First-principles data

HfNb<sub>2</sub>Ru<sub>3</sub> (P4/mmm)
functional: r2SCAN
energy of formation: -0.42 eV per atom